Crystal; Case; Theory; Remark; Gibbs free energy barrier at 25 °C (largest rise from the reactants or any preceding minimum) [kJ mol⁻¹]; Decadic logarithm of the Eyring–Polanyi rate per bond in s⁻¹ at 25 °C with etchant at 1 mol dm⁻³
the aqueous cleavage of the Ga-As bond of Ga(OH)2(H2O)-AsH2 (a cluster model of GaAs) by OH⁻; 4 further explicit waters, etchant at 1 mol/L, hydrolysis; LC-ωPBE-D3(BJ)/SMD//B3LYP-D4; "this method missed its lab check; rough, as its top isn't a saddle; the metal has fewer neighbors than in many solids, so may react far more easily than its film; the metal may hold too few waters; ωB97M-V's barriers on metals are below measured ones"; 80.8; -1.4